Computed values

TlCs₂PCl₆ (Fm3̄m, #225) by r2SCAN + SOC → valence spin splitting 0.00 meV, valence spin splitting coefficient α 0.00 eV Å, conduction split off energy 0.53 eV, conduction spin splitting 0.00 meV, conduction spin splitting coefficient α 0.00 eV Å
AuAgBaGeSe₄ (C2, #5) by r2SCAN + SOC → valence spin splitting 0.00 meV, valence spin splitting coefficient α 0.10 eV Å, conduction spin splitting 5 meV, conduction spin splitting coefficient α 0.16 eV Å
KInSiSe2S (C2/m) by r2SCAN + SOC → valence spin splitting 0.00 meV, valence spin splitting coefficient α 0.00 eV Å, conduction spin splitting 0.00 meV, conduction spin splitting coefficient α 0.00 eV Å
Sn₂TlSbO₈ (Cmmm, #65) by r2SCAN + SOC → valence spin splitting 0.00 meV, valence spin splitting coefficient α 0.00 eV Å, conduction spin splitting 0.00 meV, conduction spin splitting coefficient α 0.00 eV Å
Bi₂O₅P (C2/c, #15) by r2SCAN + SOC → valence spin splitting 0.00 meV, valence spin splitting coefficient α 0.00 eV Å, conduction spin splitting 0.00 meV, conduction spin splitting coefficient α 0.00 eV Å
Ba8Al10O5(BO3)12 (P-1) by r2SCAN + SOC → valence spin splitting 0.00 meV, valence spin splitting coefficient α 0.00 eV Å, conduction spin splitting 0.00 meV, conduction spin splitting coefficient α 0.00 eV Å
In₂CdGeAs₄ (I4̄2m, #121) by r2SCAN + SOC → valence spin splitting 1 meV, valence spin splitting coefficient α 0.20 eV Å, conduction spin splitting 0.00 meV, conduction spin splitting coefficient α 0.09 eV Å
K₂ZnSe₂O₆ (R3̄m, #166) by r2SCAN + SOC → valence spin splitting 0.00 meV, valence spin splitting coefficient α 0.00 eV Å, conduction spin splitting 0.00 meV, conduction spin splitting coefficient α 0.00 eV Å